According to rev-vdW-DF2//r²SCAN+rVV10, the reaction Mg-O-H* + ZrCl4 → Mg-O-ZrCl3* + HCl (next cycle's ligand exchange; following O-H* + MgCp2 → O-Mg(C5H5)* + CpH and then O-Mg(C5H5)* + H2O → O-Mg(OH)* + CpH; the grafted Mg is bonded to two O and one OH of the surface) on α-cristobalite SiO2(101) with a single-silanol surface concentration of 4.9 × 10¹⁴ cm⁻² (1.63 nm² cell) (remark: r2SCAN+rVV10 missed its lab check on barriers; no saddle was found; other bonds change too; the reference surface relaxed to a lower form; the starting fragment isn't quite the equation's; the surface rearranged as it relaxed) has an activation barrier (from the adsorbed state) of 1.81 eV.